Simulation summary

Compound & Space group & Case & Theory & Result \\
\hline
N1 Y5 & R-3m & -2.25% axial strain in the [1-100] direction & r2SCAN-L & density of states N(E) averaged over approximately EF ± 0.2 eV 1.070 states/eV per atom \\
Al4 Co1 Fe1 Ir4 Ni2 Zr4 & I-42m & ε_biax = +1.5% in the (001) plane & DFT-PBEsol & total magnetic moment per atom 0.09 μ_B/atom \\